Calculated properties

r²SCAN predicts that monoclinic Mn2Fe9Pt [P2/m] (remark: doubtful: the cell isn't fully relaxed) has an electronic DOS in a window of about ±0.4 eV centered on the Fermi energy of 0.743 states/eV per atom, a DOS spin polarization near EF of -45.44 % and a highest spin moment of any atom of 3.171 Bohr magnetons. rev-vdW-DF2 predicts that cubic PdTl2Cl6 [Fm-3m] has an electron band mass of 0.69 m0. PET-OMAD-S (machine-learned potential) predicts that an Au-on-Ag substitution in orthorhombic AgCu7 [Fmmm] (1 of 4 replaced) has a substitution energy E_sub of -0.48 eV. PBEsol predicts that a Sr-on-La substitution in orthorhombic La2RhPt3Si4 [C222] (1 of 6 replaced) has a lattice constant a of 5.917 Å, a lattice constant b of 5.995 Å, a unit cell dimension c of 9.957 Å, an average distance from the dopant site to its 16 nearest neighbors of 3.245 Å and an atomic volume change ΔΩ/Ω0 of 0.045 %. r²SCAN+rVV10 predicts that neutral Fe on the Ni site (next to 2 Fe, 2 Mn, 6 Ni and 2 Pd) in tetragonal MnFePd3Ni3 [P4mm] (32-atom cell, chemical potentials of the pure elements) (remark: doubtful: it includes the strain energy of another functional's geometry) has an E_f of 0.17 eV. GAM predicts that the tetragonal Co4Pt4Ni (100) surface [I4/mmm] (7.9 Å thick) has a vacuum work function of 4.65 eV. PBEsol predicts that the (100) surface of MnAu3 [I4/mmm] (8.0 Å film) has a DOS spin polarization near EF of -29.45 % and a highest spin moment of any atom of 4.240 Bohr magnetons. PBEsol predicts that a neutral Sn vacancy (site 2 of 2) in monoclinic PdAgCu4Sn2 [Pm] (32-atom cell, chemical potentials of the pure elements) has an E_f of 2.01 eV. HSE06 gives the orthorhombic Bi3SbS6 (100) surface [Cmc21] (10.9 Å thick) (remark: doubtful: the cells may differ in a second way, such as a distortion that only some of them made, so their differences needn't come from the stated change) a theoretical Eg of 2.36 eV. HSE06 gives the (010) surface of Ag3GeS4 [Pmn21] (13.6 Å film) (remark: doubtful: it includes the strain energy of another functional's geometry) a surface energy per unit area of 0.12 J/m². Measurements on Pb3O4 (P42/mbc) find a band gap of 2.1 eV (diffuse reflectance spectroscopy). rVV10 predicts that red lead (Pb3O4) has a theoretical maximum gap around the Fermi energy of 1.136 eV and a theoretical energy of the lowest unoccupied state relative to the highest occupied state of 1.136 eV. PBEsol gives tetragonal WMo4Si3 [I4/mcm] a wavenumber of the lowest-lying optical phonon at the Brillouin zone centre (negative if imaginary) of 118.7 1/cm. MS-PBEl predicts that HfZrS3 [C2/m] has an electronic DOS in a window of about ±0.4 eV centered on the Fermi energy of 0.390 states/eV per atom. HSE06 gives a Pt-on-Cu substitution in cubic MgYCu4 [F-43m] (1 of 16 replaced) a substitution energy E_sub of -1.61 eV. r²SCAN predicts that the monoclinic HfPdSi (010) surface [P21/m] (3.9 Å thick) has an electron affinity χ of 4.34 eV. r²SCAN gives orthorhombic Al2Se2Te [Immm] a VRH shear modulus G of 36.02 GPa, a VRH Young's modulus of 88.22 GPa, a ν_VRH of 0.225, a longitudinal wave velocity of the polycrystalline aggregate of 4.647 km s⁻¹, a transverse acoustic velocity vT in polycrystalline form of 2.769 km s⁻¹ and a Debye temperature (elastic) of 316.4 K. PBEsol predicts that a Br-on-Te substitution (site 2 of 2) in tetragonal In4SbTe3 [I4/mmm] (1 of 12 replaced) has a substitution energy E_sub of -0.50 eV. r²SCAN gives Fe7Rh [Im-3m] an electronic DOS in a window of about ±0.4 eV centered on the Fermi energy of 0.648 states/eV per atom, a DOS spin polarization near EF of -58.32 % and a highest spin moment of any atom of 2.944 Bohr magnetons. r²SCAN predicts that rhombohedral Al5GaAsP5 [R3] has a mh* (harmonic average over directions) of 0.425 m0, a median optical excitation energy of 5.160 eV and a mixing enthalpy with respect to R3 Ga6AsP5 and R3 Al6AsP5 of 3.526 meV atom⁻¹. r²SCAN predicts that the (110) surface of ScZr2Co [Pnma] (7.6 Å film) has a surface energy per unit area of 1.73 J/m². PBEsol gives the tetragonal indium monobismuthide (101) surface [P4/nmm] (3.5 Å thick) a vacuum work function of 4.27 eV. B3LYP gives a neutral F interstitial in monoclinic Ca2OsInO6 [P21/c] (40-atom supercell) (remark: not the ground state; doubtful) a theoretical maximum gap around the Fermi energy of 1.090 eV. r²SCAN predicts that Mn3FePdNi5 [Pmm2] (remark: doubtful: it relaxed to a cell whose proportions differ from the given one's by over 8%) has a ΔHf of -0.16 eV atom⁻¹. PBEsol predicts that the (110) surface of MnP-type PtGe [Pnma] (7.8 Å film) has a surface energy per unit area of 1.42 J/m². r²SCAN predicts that Mg8Rh2Au [C2/m] has an electronic DOS in a window of about ±0.4 eV centered on the Fermi energy of 0.335 states/eV per atom. HSE06 predicts that a neutral N vacancy in orthorhombic In4NP3 [Amm2] (32-atom cell, chemical potentials of the pure elements) (remark: doubtful: it includes the strain energy of another functional's geometry) has an E_f of 0.53 eV. HSE06 gives a Sn-on-Ti substitution (site 2 of 2) in rhombohedral Ti4MnSe8 [R-3m] (1 of 16 replaced) a highest spin moment of any atom of 4.577 Bohr magnetons. HSE06 predicts that the tetragonal MnFe2Ni3 (100) surface [P4/nmm] (3.5 Å thick) (remark: doubtful) has a vacuum work function of 4.30 eV. HSE06 gives the (100) surface of avogadrite (KBF4) [Pnma] (4.3 Å film) a surface energy per unit area of 0.13 J/m². PBEsol gives cubic Mg3BePo4 [P-43m] a mean atomic volume of 33.2 Å³ per atom. rev-vdW-DF2 predicts that Hf2PSeS [P1] has a mean atomic volume of 21.0 Å³ per atom. r²SCAN+SOC predicts that tetragonal La2Pd4InSi3 [P-4m2] has an electronic DOS in a window of about ±0.4 eV centered on the Fermi energy of 0.530 states/eV per atom.